DFT results

CsBiMo2O8 (cesium bismuth double molybdate) (P-3m1) / r²SCAN / mean electron mass 1.56 m_e
CuAu-ordered AlGaN2 (P-4m2) / DFT-LDA / mean electron mass 0.28 m_e
Hf3ZrO8 (P-1) / GGA-PBE / mean electron mass 0.91 m_e
PbCdS2 (P3m1), at 2 GPa / GGA-PBE / mean electron mass 0.40 m_e
InGa2P3 (I-4m2) / GGA-PBEsol / mean electron mass 0.10 m_e
Zn2AsI (R3m) / r2SCAN+D3(BJ) / mean electron mass 0.15 m_e
Al3PAsSb (Imm2) / r2SCAN+rVV10 (remark: doubtful) / mean electron mass 0.33 m_e
tetragonal perovskite barium metatitanate, at 7.5 GPa / GGA-PBEsol / mean electron mass 0.56 m_e; vs measured: BaTiO3 (P4mm) at ambient pressure: electron mass 6.5 m_e
HfZr2TiO8 (Pm) / GGA-PBEsol / mean electron mass 1.18 m_e
NaLiNb2O6 (R3) / GGA-PBEsol / mean electron mass 1.44 m_e
MoSTe, 2D form, -1% uniaxial strain along a shortest lattice vector / GGA-PBE (remark: doubtful) / mean electron mass 0.70 m_e
GeBiInTe4, 2D form, +1% biaxial strain in its plane / GLLB-SC / mean electron mass 0.28 m_e
MgHgH3F (Amm2) / r²SCAN / mean electron mass 0.34 m_e
Li2SbTaO6 (R3) / DFT-LDA / mean electron mass 0.66 m_e
TeSe2 (P4_32_12), +1% biaxial strain in the (110) plane / GGA-PBEsol (remark: doubtful) / mean electron mass 0.24 m_e
KSrCO3F (P-6m2) / GGA-PBE / mean electron mass 0.62 m_e
Cs4BiTaCl12 (R-3m), +1% biaxial strain in the (0001) plane, other dimensions held / GGA-PBE (remark: doubtful: the result may have an error that comes from the set-up or the analysis) / mean electron mass 5.25 m_e
CuAuRe2O8 (I-4) / PBEsol+U / mean electron mass 0.85 m_e
Na2PtO3 (Fddd), -3% biaxial strain in the (001) plane, other dimensions held / GGA-PBE (remark: doubtful) / mean electron mass 1.77 m_e
LiOH (anhydrous lithium hydroxide) (P4/nmm), +2% biaxial strain in the (001) plane, other dimensions held / r2SCAN+D3(BJ) / mean electron mass 0.67 m_e
SnSi5 (P21/m), +2% biaxial strain in the (001) plane, other dimensions held / DFT-LDA (remark: doubtful: the gap is so narrow that the bands may be inverted) / mean electron mass 0.32 m_e
Y2Sc2AlN5 (Cm), -2.4% uniaxial strain along [100] / GGA-PBEsol / mean electron mass 0.26 m_e
NaLaSn2O6 (I-42m) / WC / mean electron mass 0.28 m_e
quartz (silicon(IV) oxide) (P3_221), +2% uniaxial strain along [11-20], other dimensions held / GGA-PBEsol / mean electron mass 0.50 m_e; vs measured: SiO2 (amorphous): electron mass 0.5 m_e (film, tunnelling effective mass, thermally grown thin oxide, Fowler-Nordheim tunnelling)
LaAsSe3 (P2_1/m) / AM05 / mean electron mass 0.42 m_e
InAlN2 (P3m1), +1.5% biaxial strain in the (0001) plane / r2SCAN+D3(BJ) / mean electron mass 0.17 m_e
ScSr2NbO6 (P4/mmm) / r²SCAN (remark: doubtful) / mean electron mass 0.46 m_e
Hf3Zr2S10 (C2/m), -1% uniaxial strain along [010] / GGA-PBE / mean electron mass 0.53 m_e
Cd4Te3S (Cm) / r2SCAN+rVV10 / mean electron mass 0.11 m_e
Na2TaNbO6 (P4/mmm) / DFT-LDA (remark: doubtful) / mean electron mass 0.38 m_e
Mg2CdCaSe4 (Cm), +2% biaxial strain in the (001) plane / GLLB-SC / mean electron mass 0.24 m_e
Hg2Ta2O7 (Fd-3m) / LDA (VWN) / mean electron mass 0.20 m_e